crystal; case; functional; remark; E(+4/+2) − EV, with EV of amorphous In3GaZn2O8 [eV]; EC − Et (+4/+2, a-In3GaZn2O8) [eV]; E(+4/+2) − EV, with EV of amorphous HfO2 [eV]; EC − Et (+4/+2, a-HfO2) [eV]
interstitial C atom in the vicinity of the a-HfO2/a-In3GaZn2O8 interface; 0.9 Å into the amorphous In3GaZn2O8 from interface 2, bonded to 3 O at charge +4, bonded to 1 In + 2 O at charge +2; HSE06; "one site in one model; one charge is only metastable; the glass itself may hold the carrier; includes a wider rearrangement of the stack; not converged with the cell's size; its depth differs with its charge; this method missed its lab check"; 3.14; -0.87; 3.13; 2.42